| crystal | symmetry | case | theory | remark | energy of formation [eV/atom] |
|---|---|---|---|---|---|
| BaSrFe$_{2}$Rh$_{2}$P$_{4}$ | C222 | - | DFT (PBEsol) | - | -0.96 |
| Y$_{5}$RuAg$_{4}$ | P4/mmm | - | r2SCAN meta-GGA | - | -0.36 |
| Au$_{2}$CuAgS$_{8}$ | P2 | - | r2SCAN meta-GGA | - | -0.09 |
| Hf$_{4}$PdPtNi$_{2}$Si$_{4}$ | Pm | - | DFT (PBEsol) | - | -0.85 |
| Ni5Ga2Si | I4/mmm | - | SevenNet-0 (machine-learned potential) | - | -0.40 |
| Hf2NiZnN | P4/nmm | - | HSE06 hybrid DFT | doubtful: it includes the strain energy of another functional's geometry | -0.87 |
| BaIrPtS$_{6}$ | P312 | - | SCAN | doubtful: it includes the strain energy of another functional's geometry | -0.64 |
| Zn$_{2}$AlInN$_{2}$O$_{2}$ | Pc | - | DFT-LDA | - | -1.31 |
| Ba4Ir2O9 | P-3m1 | - | r2SCAN meta-GGA | - | -2.10 |
| Ga$_{5}$N$_{3}$As$_{2}$ | C2 | - | SCAN | doubtful: it includes the strain energy of another functional's geometry | -0.27 |
| UPt$_{2}$Sn | P6$_{3}$/mmc | - | OFR2 | doubtful: it includes the strain energy of another functional's geometry | -0.56 |
| GdCu | Pm$\bar{3}$m | - | HSE06 hybrid DFT | doubtful: it includes the strain energy of another functional's geometry | -0.11 |
| Co$_{5}$Pt$_{3}$Ge$_{4}$ | Pm | - | SOGGA | doubtful: it includes the strain energy of another functional's geometry | -0.23 |
| AgAlSeS | I2$_{1}$2$_{1}$2$_{1}$ | - | DFT (PBEsol) | - | -0.66 |
| GaAlTe$_{3}$ | Cc | - | DFT-LDA | doubtful: it includes the strain energy of another functional's geometry | -0.32 |
| GdZnSn$_{2}$ | P4/nmm | - | MACE-MPA-0 (machine-learned potential) | - | -0.48 |
| Ru$_{2}$RhPt | P4mm | - | r2SCAN meta-GGA | - | 0.00 |
| Sc4TiN5 | I4/mmm | - | optB88-vdW | doubtful: it includes the strain energy of another functional's geometry | -2.22 |
| MgHg$_{3}$STe$_{3}$ | Pm | - | MACE-MPA-0 (machine-learned potential) | - | -0.36 |
| MgY$_{2}$Ga$_{2}$ | P4/mbm | - | DFT (PBEsol) | - | -0.59 |
| Al$_{6}$P$_{5}$Sb | P3m1 | - | r2SCAN meta-GGA | - | -0.61 |
| HfTa3Mn8 | P3m1 | - | MACE-MPA-0 (machine-learned potential) | - | -0.29 |
| AuBO$_{2}$ | C2/c | - | rev-vdW-DF2 | - | -1.39 |
| Mo$_{5}$S$_{7}$SeTe$_{2}$ | Cm | nanosheet, 1 layer | rev-vdW-DF2 | doubtful: it includes the strain energy of another functional's geometry | -0.77 |